We ran r2SCAN+rVV10 on a surface F atom (bonded to 3 Zn; 1.2 Å below the adsorbate-free surface's top heavy atom; one of 2 alike) beside reacted HBr (split into Br (on Zn) and H (on O)) on fluorinated wurtzite ZnO(10-10) (F coverage 11.9 nm⁻²) (adsorbed at a surface density of 0.75 × 10¹⁴ per cm²) (remark: the surface is metastable, as it has a lower form; other products may be lower) and found that its shortest F–Zn bond is 1.99 Å and its largest bond length d(F–Zn) is 2.18 Å.